rhombohedral Ga3In4N7 (R3m, No. 160); PBEsol; heat of formation: -0.17 eV per atom
monoclinic Cl4Cs3Fr3H2 (C2/m, No. 12); OFR2 (remark: doubtful: it includes the strain energy of another functional's geometry); heat of formation: -1.42 eV per atom
trigonal GeSi4Sn (P3m1, No. 156); PBEsol; heat of formation: 0.10 eV per atom
orthorhombic AuCuPdZr (Pmmm, No. 47); vdW-DF-cx; heat of formation: -0.27 eV per atom
triclinic GaGeKSSe3 (P1, No. 1); PET-OMAD-S+D3(BJ) (machine-learned potential); heat of formation: -0.64 eV per atom
CdGaAlSTe2Se (P1); PET-MAD-S 1.6+D3(BJ) (machine-learned potential); heat of formation: -0.72 eV per atom
monoclinic ordered In0.5Ga0.5S0.25Se0.75 (Cm, No. 8); PET-OMat-S+D3(BJ) (machine-learned potential); heat of formation: -0.54 eV per atom
OsAu5 (Cmmm); r²SCAN; heat of formation: 0.46 eV per atom
Ba3Mg3AsN2H3 (R3); HSE06; heat of formation: -0.57 eV per atom
tetragonal GaGeNaO4 (I-4, No. 82); LDA (remark: doubtful: it includes the strain energy of another functional's geometry); heat of formation: -2.05 eV per atom
monoclinic ordered Zn0.4Hg0.6S0.2Te0.8 (Cm, No. 8); MACE-MPA-0 (machine-learned potential); heat of formation: -0.30 eV per atom
RbKCdTe2 (I-4m2); BLYP (remark: doubtful: it includes the strain energy of another functional's geometry); heat of formation: -0.78 eV per atom